DFT results

Within Stillinger-Weber (force field), Cd7S4Se3 [R3m] is found to have a single-crystal elastic constant C44 of 34.08 GPa, a νH of 0.238, a longitudinal sound velocity vl (polycrystalline) of 4.507 km s⁻¹, a speed of sound (shear waves, polycrystal) of 2.643 km s⁻¹ and a Debye temperature derived from elastic moduli of 294.4 K. Within PET-OMat-S (machine-learned potential), SrSc2ZrO6 [P-3m1] is found to have a single-crystal elastic constant C44 of 52.54 GPa, a νH of 0.338, a longitudinal sound velocity vl (polycrystalline) of 6.852 km s⁻¹, a speed of sound (shear waves, polycrystal) of 3.388 km s⁻¹ and a Debye temperature derived from elastic moduli of 470.5 K. Ag2MgS4Si [P-42m] was studied in PET-OMat-S (machine-learned potential), where its single-crystal elastic constant C44 equals 23.24 GPa, its νH equals 0.351, its longitudinal sound velocity vl (polycrystalline) equals 4.720 km s⁻¹, its speed of sound (shear waves, polycrystal) equals 2.263 km s⁻¹ and its Debye temperature derived from elastic moduli equals 270.0 K. Within PET-MAD-S 1.6 (machine-learned potential), Ca2GePSn2 [P4mm] is found to have a single-crystal elastic constant C44 of 20.29 GPa, a νH of 0.295, a longitudinal sound velocity vl (polycrystalline) of 3.981 km s⁻¹, a speed of sound (shear waves, polycrystal) of 2.148 km s⁻¹ and a Debye temperature derived from elastic moduli of 238.7 K. Within GGA-PBEsol, La6TeS12 [R-3] is found to have a single-crystal elastic constant C44 of 12.32 GPa, a νH of 0.390, a longitudinal sound velocity vl (polycrystalline) of 4.199 km s⁻¹, a speed of sound (shear waves, polycrystal) of 1.786 km s⁻¹ and a Debye temperature derived from elastic moduli of 202.3 K. Pd5Sr [P6/mmm] was studied in PET-OMAD-S (machine-learned potential), where its single-crystal elastic constant C44 equals 58.87 GPa, its νH equals 0.311, its longitudinal sound velocity vl (polycrystalline) equals 4.570 km s⁻¹, its speed of sound (shear waves, polycrystal) equals 2.393 km s⁻¹ and its Debye temperature derived from elastic moduli equals 303.7 K. Cs2SCl6 [Fm-3m] was studied in WC, where its single-crystal elastic constant C44 equals 7.26 GPa, its νH equals 0.251, its longitudinal sound velocity vl (polycrystalline) equals 2.438 km s⁻¹, its speed of sound (shear waves, polycrystal) equals 1.406 km s⁻¹ and its Debye temperature derived from elastic moduli equals 150.6 K. Ca3F3N [Pm-3m] was studied in GGA-PBEsol, where its single-crystal elastic constant C44 equals 46.69 GPa, its νH equals 0.220, its longitudinal sound velocity vl (polycrystalline) equals 7.264 km s⁻¹, its speed of sound (shear waves, polycrystal) equals 4.354 km s⁻¹ and its Debye temperature derived from elastic moduli equals 576.1 K. Within GGA-PBEsol, BaWF6 [R-3m] (remark: doubtful: it relaxed to a cell whose proportions differ from the given one's by over 8%) is found to have a single-crystal elastic constant C44 of 12.84 GPa, a νH of 0.362, a longitudinal sound velocity vl (polycrystalline) of 3.584 km s⁻¹, a speed of sound (shear waves, polycrystal) of 1.666 km s⁻¹ and a Debye temperature derived from elastic moduli of 227.6 K. Within GGA-PBEsol, ordered Zn0.25Hg0.75S [R3m] is found to have a single-crystal elastic constant C44 of 16.47 GPa, a νH of 0.369, a longitudinal sound velocity vl (polycrystalline) of 3.537 km s⁻¹, a speed of sound (shear waves, polycrystal) of 1.611 km s⁻¹ and a Debye temperature derived from elastic moduli of 188.1 K. CaCl3SbSr2 [P4/mmm] was studied in PET-OMAD-S (machine-learned potential), where its single-crystal elastic constant C44 equals 12.37 GPa, its highest phonon frequency at q = 0 for the cell used in the calculation equals 238.6 cm^-1, its νH equals 0.250, its longitudinal sound velocity vl (polycrystalline) equals 4.177 km s⁻¹, its speed of sound (shear waves, polycrystal) equals 2.410 km s⁻¹ and its Debye temperature derived from elastic moduli equals 249.3 K. half-Heusler GeHfPt was studied in DFT-LDA, where its single-crystal elastic constant C44 equals 86.24 GPa, its νH equals 0.327, its longitudinal sound velocity vl (polycrystalline) equals 4.464 km s⁻¹, its speed of sound (shear waves, polycrystal) equals 2.262 km s⁻¹ and its Debye temperature derived from elastic moduli equals 285.3 K. Within MACE-MPA-0 (machine-learned potential), AlRh2Ta [I4/mmm] is found to have a single-crystal elastic constant C44 of 95.68 GPa, a νH of 0.362, a longitudinal sound velocity vl (polycrystalline) of 5.396 km s⁻¹, a speed of sound (shear waves, polycrystal) of 2.506 km s⁻¹ and a Debye temperature derived from elastic moduli of 342.2 K. Within PET-OMat-S (machine-learned potential), AuCuHf [P4/nmm] is found to have a single-crystal elastic constant C44 of 34.67 GPa and a νH of 0.385. Ba2F2Nb2OSe2 [I4/mmm] was studied in MACE-MPA-0 (machine-learned potential), where its single-crystal elastic constant C44 equals 36.09 GPa, its νH equals 0.337, its longitudinal sound velocity vl (polycrystalline) equals 4.381 km s⁻¹, its speed of sound (shear waves, polycrystal) equals 2.173 km s⁻¹ and its Debye temperature derived from elastic moduli equals 267.0 K. Within PET-OMat-S+D3(BJ) (machine-learned potential), C8PbSi7 [R3m] is found to have a single-crystal elastic constant C44 of 119.1 GPa, a νH of 0.192, a longitudinal sound velocity vl (polycrystalline) of 9.187 km s⁻¹, a speed of sound (shear waves, polycrystal) of 5.672 km s⁻¹ and a Debye temperature derived from elastic moduli of 834.8 K. CrTa4W [P4/mmm] was studied in PET-OMat-S (machine-learned potential), where its single-crystal elastic constant C44 equals 34.73 GPa, its νH equals 0.391, its longitudinal sound velocity vl (polycrystalline) equals 4.159 km s⁻¹, its speed of sound (shear waves, polycrystal) equals 1.761 km s⁻¹ and its Debye temperature derived from elastic moduli equals 231.5 K. Within GFN1-xTB (tight binding), As3B5PSb [R3m] is found to have a single-crystal elastic constant C44 of 103.0 GPa, a νH of 0.192, a Vickers hardness predicted by an empirical model of 17.72 GPa, a longitudinal sound velocity vl (polycrystalline) of 7.614 km s⁻¹, a speed of sound (shear waves, polycrystal) of 4.701 km s⁻¹ and a Debye temperature derived from elastic moduli of 648.4 K. Within PET-OMat-S+D3(BJ) (machine-learned potential), B7NP6 [R3] is found to have a single-crystal elastic constant C44 of 161.8 GPa, a νH of 0.130, a Vickers hardness predicted by an empirical model of 26.23 GPa, a longitudinal sound velocity vl (polycrystalline) of 11.46 km s⁻¹, a speed of sound (shear waves, polycrystal) of 7.479 km s⁻¹ and a Debye temperature derived from elastic moduli of 1114 K. Within DFT-LDA, ordered HgS0.6Te0.4 [I-4m2] is found to have a single-crystal elastic constant C44 of 19.40 GPa, a νH of 0.383, a longitudinal sound velocity vl (polycrystalline) of 3.075 km s⁻¹, a speed of sound (shear waves, polycrystal) of 1.340 km s⁻¹ and a Debye temperature derived from elastic moduli of 148.1 K. Within DFT-LDA, NiAlP [F-43m] is found to have a single-crystal elastic constant C44 of 77.88 GPa, a νH of 0.353, a longitudinal sound velocity vl (polycrystalline) of 6.752 km s⁻¹, a speed of sound (shear waves, polycrystal) of 3.218 km s⁻¹ and a Debye temperature derived from elastic moduli of 459.3 K. Ta5TiC3 [P3m1] was studied in MACE-MPA-0 (machine-learned potential), where its single-crystal elastic constant C44 equals 75.71 GPa, its νH equals 0.317, its longitudinal sound velocity vl (polycrystalline) equals 5.496 km s⁻¹, its speed of sound (shear waves, polycrystal) equals 2.844 km s⁻¹ and its Debye temperature derived from elastic moduli equals 396.4 K. Mg2Zn3Se2Te3 [R3m] was studied in PET-MAD-S 1.6 (machine-learned potential), where its single-crystal elastic constant C44 equals 16.43 GPa, its νH equals 0.306, its longitudinal sound velocity vl (polycrystalline) equals 3.942 km s⁻¹, its speed of sound (shear waves, polycrystal) equals 2.084 km s⁻¹ and its Debye temperature derived from elastic moduli equals 228.7 K. AgIr2Mg3 [P4/mmm] was studied in SevenNet-l3i5 (machine-learned potential), where its single-crystal elastic constant C44 equals 48.32 GPa, its νH equals 0.369, its longitudinal sound velocity vl (polycrystalline) equals 3.722 km s⁻¹, its speed of sound (shear waves, polycrystal) equals 1.695 km s⁻¹ and its Debye temperature derived from elastic moduli equals 226.5 K. Within PET-OMAD-S (machine-learned potential), Al2PtZr6 [P-62m] is found to have a single-crystal elastic constant C44 of 52.47 GPa, a νH of 0.304, a longitudinal sound velocity vl (polycrystalline) of 4.756 km s⁻¹, a speed of sound (shear waves, polycrystal) of 2.526 km s⁻¹ and a Debye temperature derived from elastic moduli of 307.8 K. CdHgMgS3 [P-4m2] was studied in PET-OMAD-S (machine-learned potential), where its single-crystal elastic constant C44 equals 24.13 GPa, its νH equals 0.374, its longitudinal sound velocity vl (polycrystalline) equals 3.988 km s⁻¹, its speed of sound (shear waves, polycrystal) equals 1.791 km s⁻¹ and its Debye temperature derived from elastic moduli equals 208.1 K. Within MACE-MPA-0 (machine-learned potential), AgGaNiSr [R3m] is found to have a single-crystal elastic constant C44 of 16.17 GPa, a νH of 0.306, a longitudinal sound velocity vl (polycrystalline) of 3.601 km s⁻¹, a speed of sound (shear waves, polycrystal) of 1.903 km s⁻¹ and a Debye temperature derived from elastic moduli of 224.3 K. Ba2Ag2AsSb [P-6m2] was studied in PET-MAD-S 1.6 (machine-learned potential), where its single-crystal elastic constant C44 equals 28.04 GPa, its νH equals 0.229, its longitudinal sound velocity vl (polycrystalline) equals 3.675 km s⁻¹, its speed of sound (shear waves, polycrystal) equals 2.179 km s⁻¹ and its Debye temperature derived from elastic moduli equals 231.7 K. Within rVV10, Co3O8Rh [R-3m] (remark: doubtful) is found to have a single-crystal elastic constant C44 of 3.60 GPa, a highest phonon frequency at q = 0 for the cell used in the calculation of 575.3 cm^-1, an enthalpy of mixing ΔH_mix from the R-3m end members CoO2 and RhO2 of 17.59 meV/atom and a νH of 0.330. Within PET-OMat-S (machine-learned potential), Mg2Zr2Hg [I4/mmm] is found to have a single-crystal elastic constant C44 of 53.98 GPa and a νH of 0.331. Within PET-OMAD-S+D3(BJ) (machine-learned potential), Ba2GeSiN4 [I-4] is found to have a single-crystal elastic constant C44 of 64.22 GPa, a νH of 0.312, a longitudinal sound velocity vl (polycrystalline) of 5.707 km s⁻¹, a speed of sound (shear waves, polycrystal) of 2.981 km s⁻¹ and a Debye temperature derived from elastic moduli of 406.5 K. CuNiPd2Ti2Zn2 [P-4m2] was studied in PET-OMat-S (machine-learned potential), where its single-crystal elastic constant C44 equals 61.69 GPa, its νH equals 0.429, its longitudinal sound velocity vl (polycrystalline) equals 4.552 km s⁻¹, its speed of sound (shear waves, polycrystal) equals 1.608 km s⁻¹ and its Debye temperature derived from elastic moduli equals 224.7 K.